Computed values

polar orthorhombic ZrO2 (space group Pca2_1) with 12.5% of the cations replaced by Ta and 6.25% of the anions replaced by N, stress-free, one SQS (Zr28Ta4O60N4), homogeneous switching, polar layers become spacers and spacers become polar
functional: r2SCAN+rVV10
remark: not checked against measurements
energy of the reversed state relative to the start, with the dopants left in place: 31.8 meV per formula unit
spontaneous polarization (half the charge switched along c): 55.4 μC/cm²

elementary step Al(CH3)2Cl* + * → Al(CH3)2* + Cl* on Ni(111)
functional: RPBE//rev-vdW-DF2
remark: this method puts whole depositions too far uphill; a bond is so stretched that an adsorbate may be little more than its pieces; a pose with a barely broken bond is lower
reaction energy (each species adsorbed separately): -0.24 eV